Calculated properties

Pt(MeCp)Me3 adsorbed on bare In0.5Ga0.5As(110), molecularly adsorbed at 0.69 per nm²
functional: r²SCAN+rVV10
remark: this method missed its lab check; partly dissociated, with a bond stretched by over 18%; the alloy is an ordered stand-in
binding energy to the surface (negative if bound): -1.04 eV

amorphous indium gallium zinc oxide with an atomic ratio of In:Ga:Zn = 2:1:3, O atom (bonded to 2 In and 1 Ga at 1.86 to 2.22 Å), quenched structure 4, no defects
functional: LAK on r²SCAN geometries
remark: such values missed their lab check; a learned potential made the glass
NQCC C_Q for ¹⁷O: 3.59 MHz

AsH3 adsorption on the pristine TiN(111) slab with Ti termination, molecularly adsorbed at 1.08 per nm²
functional: r²SCAN+rVV10
remark: the slab's magnetism is unchecked; the slab's magnetism is probably much exaggerated; at best metastable, as a reacted form is lower in r2SCAN+rVV10
net charge of the adsorbed species by Bader partitioning: -0.18 e
Δφ upon adsorption: -0.44 eV
absolute Hirshfeld spin moment of the adsorbate: 0.16 Bohr magnetons

amorphous indium gallium zinc oxide with an atomic ratio of In:Ga:Zn = 5:1:3, O atom (bonded to 2 In and 2 Zn; 3.18 Å from the defect) at an O vacancy (charge +2; the missing O was bonded to 2 In and 2 Zn; nearest metals Zn at 2.4 Å, In at 2.6 Å, Zn at 2.6 Å, In at 2.7 Å and In at 3.3 Å)
functional: r2SCAN
remark: such values missed their lab check; a learned potential made the glass; includes a lasting rearrangement of the glass
NQCC C_Q for ¹⁷O: -2.25 MHz
ηQ: 0.64

4H-SiC (P63mc), As on Si's site next to interstitial C, in its lowest form at each charge
functional: HSE06
remark: the spin is unsure; the pair may not be bound; not checked against measurements
change in charged-state formation energy at EF = VBM, q = +1, hydrostatic ΔV/V = -1.5%: 331 meV
change in charged-state formation energy at EF = VBM, q = +1, hydrostatic ΔV/V = +1.5%: -322 meV
change in defect formation energy at -2% biaxial strain in the (001) plane for charge state +1, with the Fermi level at the VBM: 926 meV
change in defect formation energy at +2% biaxial strain in the (001) plane for charge state +1, with the Fermi level at the VBM: -721 meV
strain-induced shift in formation energy for the lowest-energy defect orientation, uniaxial stress along [100], -1% strain, q = +1, EF = E_VBM: 129 meV
strain-induced shift in formation energy for the lowest-energy defect orientation, uniaxial stress along [100], +1% strain, q = +1, EF = E_VBM: -181 meV

(2×1) Si0.5Ge0.5(100) with one hydrogen atom chemisorbed on each atom of the surface dimers, etch step (*Ge)2(*SiH)Ge• + CF4(g) → (*Ge)2(*SiH)GeF + CF3(g) (the dangling bond taking F from CF4), in-plane cell area of 1.22 nm²
functional: r²SCAN+rVV10
remark: one random arrangement of the alloy
length of the newly formed Ge–F bond in the product: 1.77 Å

rhombohedral lanthanum aluminate (R-3c, No. 167), Ar at an interstitial site, at the lowest point of the migration energy curve
functional: HSE06
remark: rough, as the host's stress is far from linear; a rival form or path lies close; not checked against measurements
P_min (q = 0), lowest principal value of the elastic dipole tensor Pij (P > 0 for expansion): 28.4 eV
intermediate eigenvalue of the elastic dipole tensor in charge state 0 (positive for lattice expansion): 35.9 eV
highest principal component of the elastic dipole tensor, P_max (charge state 0, positive for expansion of the host): 42.1 eV

diamond(001) (2×1), H-covered apart from the site, reaction H(g) + CH3* → CH4(g) (abstraction by a radical) at a surface C atom, adjacent C-H group, surface supercell of 1.01 nm²
functional: rev-vdW-DF2//r²SCAN+rVV10
remark: not checked against measurements
reactant adsorption energy (negative if bound): -0.03 eV
reaction energy from separated reactants to separated products: -0.85 eV
ΔE_rxn from the separated reactants to the adsorbed products, prior to desorption: -0.97 eV
desorption energy of the volatile product: 0.11 eV

gaseous Ir(OAc)3, name: tris(acetato)iridium
functional: binary-encounter-Bethe (BEB) theory on G0W0 levels//ωB97X-D3(BJ)
remark: not checked against measurements
total ionisation cross section σ_ion for 10 eV electrons: 0.495 Å²
total ionisation cross section σ_ion for 12 eV electrons: 1.42 Å²
total ionisation cross section σ_ion for 15 eV electrons: 3.95 Å²
total ionisation cross section σ_ion for 20 eV electrons: 10.0 Å²
total ionisation cross section σ_ion for 30 eV electrons: 19.4 Å²
total ionisation cross section σ_ion for 50 eV electrons: 28.0 Å²

α-gallium nitride, pair made of a substitutional In impurity at the Ga site and a substitutional Mn impurity at the Ga site, charge +2, spin 1, about C1 symmetry, nucleus: Ga with 4 N at 1.92 to 2.05 Å, 3.21 Å from the atom with the most spin
functional: PBEsol on HSE06 geometries
remark: the isotropic part lacks core polarization
Fermi contact term for ⁶⁹Ga: 25.3 MHz
dipolar hyperfine coupling T(⁶⁹Ga) (A∥ = A_iso + 2T): 2.49 MHz

(101) surface of α-cristobalite SiO2 with 4.9 Q³ silanols/nm², band of the Si-O stretch of OH bonded to Si (mixed with the bend of OH bonded to Si; motion of the slab's own bonds; the higher in wavenumber of 2 such; 2 modes per cell) at the reacting site after the step O-H* + Hf(MeCp)2Me(OMe) → O-Hf(MeCp)2Me* + MeOH, simulation cell of 1.6 nm²
functional: r²SCAN+rVV10
remark: not checked against measurements; the product may have lower forms
per-cell infrared absorption intensity for light polarized normal to the surface: 12 km/mol

a-InZnO (In:Zn = 1:5), In atom (bonded to 6 O; 2.70 Å from the defect) at interstitial H (charge +1; as a hydroxyl; nearest metals Zn at 2.4 Å, Zn at 2.4 Å, Zn at 2.5 Å, In at 2.7 Å and Zn at 2.7 Å)
functional: r2SCAN
remark: not checked against measurements; a learned potential made the glass; without the cell's charged background, about 0.2 eV higher per unit of positive charge; with the core hole its sign may differ
initial-state In 1s core-level binding energy shift relative to the In average in the defect-free film: 0.39 eV
In 1s binding energy shift in the initial-state approximation, relative to the same atom without the defect: 0.38 eV